Calculated properties

* bilayer van der Waals heterostructure of ZrS2 on GaSe with parallel AbbA BcA stacking, stacking sequence read from the bottom up, capital letters denote anions, lattice-matched by strain: HSE06 on r2SCAN+rVV10 geometries (remark: not checked against measurements) calculated electronic band gap 1.25 eV
* a-InGaZnO (In:Ga:Zn = 1:1:2), O atom (bonded to 1 In and 3 Zn at 1.94 to 2.10 Å), quenched structure 1, no defects: r2SCAN meta-GGA (remark: such values missed their lab check; a learned potential made the glass) nuclear quadrupole coupling constant C_Q of ¹⁷O 1.86 MHz, EFG tensor asymmetry 0.82
* the gas-phase reaction SnCl3(OiPr) → SnHCl3 + Me2CO: ωB97M-V//PBE0-D3(BJ) (remark: not checked against measurements) ΔH(298 K) of reaction 68.6 kJ/mol, G(products) − G(reactants) at 298 K and 1 bar 17 kJ/mol, G(products) − G(reactants) at 500 K and 1 bar -20 kJ/mol, G(products) − G(reactants) at 700 K and 1 bar -56 kJ/mol
* bixbyite In2O3, O vacancy defect (Vac_O), charge +1, spin 1/2, about C1 symmetry, nucleus: In with 6 O at 2.12 to 2.23 Å, 6.75 Å from the atom with the most spin: PBEsol on HSE06 geometries (remark: probably depends on the cell's size) C_Q(¹¹⁵In) -107 MHz, Voronoi spin population of the atom 0.007 electrons
* diamond cubic Si [Fd-3m], Cr on Si's site, charge -1, spin 3/2, about C3v symmetry, nucleus: Si with 3 Si at 2.32 Å and 1 Cr at 2.43 Å, 2.43 Å from the atom with the most spin: PBEsol on HSE06 geometries (remark: the isotropic part lacks core polarization) Si-29 contact hyperfine constant 30.4 MHz, silicon-29 dipolar hyperfine coupling constant (A∥ − A_iso)/2 0.97 MHz
* Si3Ti5 [P63/mcm, No. 193], migration of the Ni interstitial: r2SCAN meta-GGA transition-state nickel magnetic moment 0.0 Bohr magnetons, relaxation volume at the saddle point 10.8 Å3, shortest Ni–Ti separation in the transition-state geometry 2.24 Å, shortest Ni–Si separation in the transition-state geometry 2.64 Å
* t-ZrO2 (P42/nmc), in-plane lattice fixed to the polar phase's (111) plane at +1% biaxial strain, most stable orientation of this phase: r2SCAN+rVV10 average QTAIM atomic charge of Zr 2.70 e, average QTAIM atomic charge of O -1.35 e
* dissociation of adsorbed CH2OH into adsorbed CHOH and adsorbed H on the Si-terminated (021) surface of C49-TiSi2 (indexed with a < c < b): harmonic transition-state theory on optB88-vdW//rev-vdW-DF2 (remark: the same calculation in rev-vdW-DF2 missed its lab check on barriers) base-10 logarithm of the forward reaction rate constant in s⁻¹ at 200 °C 3.0, base-10 logarithm of the forward reaction rate constant in s⁻¹ at 300 °C 4.7, base-10 logarithm of the forward reaction rate constant in s⁻¹ at 400 °C 5.9, log10 of the backward rate constant in site⁻¹ s⁻¹ at 300 °C and unit coverages 9.0